Crystal, Space group, Method, Volume [A^3/atom]
TaRhCoCu, F-43m, MACE-MPA-0 (machine-learned potential), 13.7